TiAu4 (space group I4/m), (101) surface, 13.5 Å film
functional: PBEsol
γ_surf: 1.73 J m-2

PbCd3Se2Te2 (space group Cm), substitutional P impurity at the Se site (P_Se) (4-fold site), 1 in 8
functional: PBEsol
remark: doubtful
total spin moment per cell: 0.333 μB
largest single-site spin moment (m_max): 0.063 μB

rock-salt BaO (space group Fm-3m)
functional: DD-r2SCANH
calculated largest spacing between adjacent energy levels near the Fermi level: 4.332 eV
calculated highest occupied to lowest unoccupied eigenvalue gap: 4.332 eV
experimental value: band gap = 3.98 eV (NaCl structure, 2 K, direct, at X)

Mg3Zr2(10-11) surface (space group R-3m), 11.0 Å film
functional: r2SCAN
vacuum work function: 3.72 eV

CaFeNiAs2, (100) film, about 8 Å thick, with Bi for the outermost As
functional: HSE06
magnetization M: 0.59 μB/atom

Cu2HfAs2 (space group P-3m1), neutral Li interstitial (Li_i), 30-atom cell, from the pure elements
functional: PET-OMAD-S (machine-learned potential)
formation energy: -0.66 eV

Nb4VRu(101) surface (space group P4/mmm), 9.0 Å film
functional: BEEF-vdW
remark: doubtful: it includes the strain energy of another functional's geometry
γ_surf: 2.67 J m-2

Zr3C (space group R-3m)
functional: PET-MAD-S 1.6 (machine-learned potential)
polycrystalline shear modulus in the Voigt-Reuss-Hill approximation: 64.13 GPa
Young's modulus (Voigt–Reuss–Hill average): 159.4 GPa
elastic stiffness c11: 222.7 GPa
elastic stiffness c12: 59.92 GPa
elastic stiffness c13: 44.68 GPa
elastic stiffness c33: 190.6 GPa

Mg3AuN (space group Pm-3m), neutral vacancy on the Au sublattice (V_Au), 40-atom cell
functional: PBEsol
DOS near E_F (about ±0.4 eV): 0.314 states/eV per atom

Ti2WCu4Al(001) surface (space group P21/m), 11.3 Å film
functional: rev-vdW-DF2
DOS near E_F (about ±0.2 eV): 0.840 states/eV per atom

In5AsSb4(11-20) surface (space group R-3m), 6.3 Å film
functional: PET-OMAD-S (machine-learned potential)
γ_surf: 0.47 J m-2

Zr4SnPN2 (space group P-6m2), (11-20) surface, 5.0 Å film
functional: PBEsol
calculated energy band gap: 0.00 eV